Computed values

[GGA-PBEsol] ZnAl3C3 in No. 160, neutral N interstitial, simulation box of 28 atoms: largest shift of a host atom = 0.460 Å
[r²SCAN] Zr2Sn2S7Se in No. 8, neutral interstitial Se, simulation box of 24 atoms: largest shift of a host atom = 1.679 Å
[r²SCAN] La3AgSiS7 in No. 173, neutral interstitial La, simulation box of 24 atoms: largest shift of a host atom = 1.124 Å
[GGA-PBEsol] Ga4AlAs5 in Imm2, neutral Al interstitial, 30-atom cell: largest shift of a host atom = 2.427 Å
[GGA-PBE] Si6CGe5 in No. 156, neutral Si vacancy (site 6 of 6), simulation box of 36 atoms: largest shift of a host atom = 0.316 Å
[GGA-PBEsol] rocksalt InN, neutral H interstitial, simulation box of 32 atoms: largest shift of a host atom = 0.286 Å
[GGA-PBE] SiC in No. 119, neutral O interstitial, 32-atom supercell at +1% (001) epitaxial strain: largest shift of a host atom = 0.469 Å
[r²SCAN] C14 Mg2Y in No. 194, neutral Mg vacancy (site 1 of 2), simulation box of 36 atoms: largest shift of a host atom = 0.060 Å
[GGA-PBEsol] MnB2 in No. 191, neutral interstitial B, simulation box of 24 atoms: largest shift of a host atom = 0.397 Å
[GGA-PBE] tetragonal HfO2, neutral O vacancy, simulation box of 24 atoms: largest shift of a host atom = 0.081 Å
[GGA-PBE] ordered InP0.5As0.5 in No. 160, neutral interstitial In, simulation box of 28 atoms: largest shift of a host atom = 0.320 Å
[GGA-PBE] GeC3 in P-4m2, neutral F interstitial, 32-atom cell: largest shift of a host atom = 1.757 Å